An O atom (bonded to 2 In and 2 Zn; 3.39 Å from the defect) at an O vacancy holding one H (charge -1; as H on metal; the missing O was bonded to 1 In, 2 Ga and 1 Zn; nearest metals Zn at 1.6 Å, In at 2.0 Å, Ga at 2.3 Å, In at 3.2 Å and Ga at 3.4 Å) in amorphous InGaZnO4 with a low mass density of 5.24 g cm⁻³ was studied in HSE06 on r²SCAN geometries (remark: such values missed their lab check; a learned potential made the glass; it may ionize in a larger cell; metals trap two of the electrons, and in HSE06 such forms are almost never as stable as charge +1), where its ¹⁷O NMR quadrupolar coupling parameter C_Q equals 4.02 MHz.